Computed values

- orthorhombic C2H5Cl3O [No. 29]: r²SCAN+rVV10 mean on-site interatomic force constant (IFC) for C 660 N/m, mean on-site interatomic force constant (IFC) for H 232 N/m, mean on-site interatomic force constant (IFC) for O 486 N/m, mean on-site interatomic force constant (IFC) for Cl 139 N/m
- orthorhombic Te2SeO7 [No. 31]: r²SCAN+rVV10 mean on-site interatomic force constant (IFC) for Te 377 N/m, mean on-site interatomic force constant (IFC) for Se 887 N/m, mean on-site interatomic force constant (IFC) for O 233 N/m
- TlCuHfSe3 [Cmcm]: DFT-r2SCAN mean on-site interatomic force constant (IFC) for Tl 20 N/m, mean on-site interatomic force constant (IFC) for Cu 70 N/m, mean on-site interatomic force constant (IFC) for Hf 121 N/m, mean on-site interatomic force constant (IFC) for Se 112 N/m
- α-cristobalite SiO2 [P41212]: DFT-r2SCAN mean on-site interatomic force constant (IFC) for Si 795 N/m, mean on-site interatomic force constant (IFC) for O 420 N/m
- monoclinic Zn2Sn2As3N [No. 5]: DFT-r2SCAN mean on-site interatomic force constant (IFC) for Zn 103 N/m, mean on-site interatomic force constant (IFC) for Sn 192 N/m, mean on-site interatomic force constant (IFC) for As 153 N/m, mean on-site interatomic force constant (IFC) for N 188 N/m
- triclinic K2CdSb(SH)S3 [No. 2]: r²SCAN+rVV10 mean on-site interatomic force constant (IFC) for K 27 N/m, mean on-site interatomic force constant (IFC) for Cd 101 N/m, mean on-site interatomic force constant (IFC) for Sb 186 N/m, mean on-site interatomic force constant (IFC) for H 139 N/m, mean on-site interatomic force constant (IFC) for S 124 N/m
- Co2MnGe [Fm-3m]: DFT-r2SCAN mean on-site interatomic force constant (IFC) for Co 178 N/m, mean on-site interatomic force constant (IFC) for Mn 198 N/m, mean on-site interatomic force constant (IFC) for Ge 171 N/m
- PbPdO2 [Imma]: DFT-r2SCAN mean on-site interatomic force constant (IFC) for Pb 133 N/m, mean on-site interatomic force constant (IFC) for Pd 307 N/m, mean on-site interatomic force constant (IFC) for O 184 N/m
- monoclinic silver chromite [No. 13]: r²SCAN+U mean on-site interatomic force constant (IFC) for Ag 140 N/m, mean on-site interatomic force constant (IFC) for Cr 359 N/m, mean on-site interatomic force constant (IFC) for O 236 N/m
- tetragonal ordered Mg0.75Cd0.25Te [No. 115]: r²SCAN+rVV10 mean on-site interatomic force constant (IFC) for Mg 80 N/m, mean on-site interatomic force constant (IFC) for Cd 77 N/m, mean on-site interatomic force constant (IFC) for Te 97 N/m
- BaY2Te4 [Cmcm]: r²SCAN+rVV10 mean on-site interatomic force constant (IFC) for Ba 59 N/m, mean on-site interatomic force constant (IFC) for Y 97 N/m, mean on-site interatomic force constant (IFC) for Te 79 N/m
- rhombohedral PbMgF6 [No. 148]: DFT-r2SCAN mean on-site interatomic force constant (IFC) for Pb 482 N/m, mean on-site interatomic force constant (IFC) for Mg 180 N/m, mean on-site interatomic force constant (IFC) for F 122 N/m
- rhombohedral BaMn(BO3)2 [No. 148]: r²SCAN+U mean on-site interatomic force constant (IFC) for Ba 95 N/m, mean on-site interatomic force constant (IFC) for Mn 468 N/m, mean on-site interatomic force constant (IFC) for B 584 N/m, mean on-site interatomic force constant (IFC) for O 326 N/m
- scheelite calcium tungstate: DFT-r2SCAN mean on-site interatomic force constant (IFC) for Ca 108 N/m, mean on-site interatomic force constant (IFC) for W 993 N/m, mean on-site interatomic force constant (IFC) for O 271 N/m
- triclinic V2Te2O7F2 [No. 2]: r²SCAN+U+rVV10 mean on-site interatomic force constant (IFC) for V 522 N/m, mean on-site interatomic force constant (IFC) for Te 409 N/m, mean on-site interatomic force constant (IFC) for O 250 N/m, mean on-site interatomic force constant (IFC) for F 125 N/m
- monoclinic BiGeTe3 [No. 12]: r²SCAN+rVV10 mean on-site interatomic force constant (IFC) for Bi 67 N/m, mean on-site interatomic force constant (IFC) for Ge 48 N/m, mean on-site interatomic force constant (IFC) for Te 69 N/m
- monoclinic sodium disilicate [No. 14]: DFT-r2SCAN mean on-site interatomic force constant (IFC) for Na 57 N/m, mean on-site interatomic force constant (IFC) for Si 768 N/m, mean on-site interatomic force constant (IFC) for O 345 N/m
- BeGeAs2 [I-42d]: DFT-r2SCAN mean on-site interatomic force constant (IFC) for Be 131 N/m, mean on-site interatomic force constant (IFC) for Ge 202 N/m, mean on-site interatomic force constant (IFC) for As 185 N/m
- AgBiOF2 [Cmcm]: DFT-r2SCAN mean on-site interatomic force constant (IFC) for Ag 76 N/m, mean on-site interatomic force constant (IFC) for Bi 198 N/m, mean on-site interatomic force constant (IFC) for O 146 N/m, mean on-site interatomic force constant (IFC) for F 60 N/m
- SbO(PO4) [C2/c]: DFT-r2SCAN mean on-site interatomic force constant (IFC) for Sb 618 N/m, mean on-site interatomic force constant (IFC) for P 1005 N/m, mean on-site interatomic force constant (IFC) for O 349 N/m
- Hg3AsS4Br [P63mc]: DFT-r2SCAN mean on-site interatomic force constant (IFC) for Hg 74 N/m, mean on-site interatomic force constant (IFC) for As 181 N/m, mean on-site interatomic force constant (IFC) for S 124 N/m, mean on-site interatomic force constant (IFC) for Br 31 N/m
- rhombohedral CaCrTi(PO4)3 [No. 161]: r²SCAN+U mean on-site interatomic force constant (IFC) for Ca 113 N/m, mean on-site interatomic force constant (IFC) for Cr 390 N/m, mean on-site interatomic force constant (IFC) for Ti 397 N/m, mean on-site interatomic force constant (IFC) for P 1003 N/m, mean on-site interatomic force constant (IFC) for O 357 N/m
- Rb3Co(CN)6 [P21/c]: DFT-r2SCAN mean on-site interatomic force constant (IFC) for Rb 30 N/m, mean on-site interatomic force constant (IFC) for Co 588 N/m, mean on-site interatomic force constant (IFC) for C 736 N/m, mean on-site interatomic force constant (IFC) for N 618 N/m
- monoclinic AlAsSe3 [No. 12]: r²SCAN+rVV10 mean on-site interatomic force constant (IFC) for Al 148 N/m, mean on-site interatomic force constant (IFC) for As 154 N/m, mean on-site interatomic force constant (IFC) for Se 120 N/m